{"formula": "Si(111) with one F bonded to every outermost Si atom", "case": "etch step (*Si)3Si• + SF4(g) → (*Si)3SiF + SF3(g) (the dangling bond taking F from SF4), 1.15 nm² supercell", "xc": "r2SCAN+rVV10", "remark": "not checked against measurements", "adsorption energy E_ads prior to reaction, with negative values for exothermic adsorption [eV]": -0.36, "overall reaction energy, separated reactants to separated products [eV]": -1.60, "energy of reaction from the isolated reactants to the adsorbed products, without desorption [eV]": -1.77, "E_des(product) [eV]": 0.16}